With HSE06, we obtain for MgTi4Rh5 intermetallic [P4/mmm, No. 123] a calculated band gap of 0.0 eV.

Calculations on CaYRhGa intermetallic [Amm2, No. 38] with PBEsol yield a calculated band gap of 0.0 eV.

With r2SCAN+rVV10, we obtain for a (010)-oriented Hf2N2O surface [P2_1/m, No. 11] (film thickness 6.8 Å) a calculated band gap of 2.2 eV.

With HSE06+D3(BJ), we obtain for a sheet of Cu2Te [Cmcm] (1 layer) a calculated band gap of 0.0 eV. In experiments on bulk Cu2Te (phase not stated), the optical gap is 1.08 eV.

Calculations on a (100)-oriented ZnSr2NAs surface [P2_1/m, No. 11] (film thickness 6.5 Å) with HSE12s yield a calculated band gap of 0.9 eV.

With PBEsol, we obtain for the (11-20) surface of Ba6IrPt [R-3] (11.4 Å film) a calculated band gap of 0.0 eV.

With HISS, we obtain for CoRuPt2Ni3 [Imm2] a calculated band gap of 0.0 eV.

With HSE06, we obtain for the (110) surface of CoPt5Ni4 [P4/mmm] (3.8 Å film) a calculated band gap of 0.0 eV.

With rVV10, we obtain for an ultrathin sheet of LaTe2S [Cmcm, No. 63] (2L) a calculated band gap of 0.0 eV.

Calculations on the (010) face of YScIn2N4 (yttrium scandium indium nitride) [P2_1/m, No. 11] (film thickness 6.6 Å) with HSE06 yield a calculated band gap of 1.2 eV.

Calculations on the (11-20) face of MgS2 (magnesium sulfide) [R-3m, No. 166] (film thickness 3.9 Å) with HSE06@PBE yield a calculated band gap of 2.8 eV.

With HSE06, we obtain for YCoRhB2C [I-4m2] a calculated band gap of 0.0 eV.